Computed values

Within DD-RSH-CAM, orthorhombic C$_{2}$N$_{2}$S$_{3}$ (Pnma) (lattice parameters set to C$_{2}$N$_{2}$Se$_{3}$ values) is found to have a calculated E$_{gap}$ of 5.50 eV.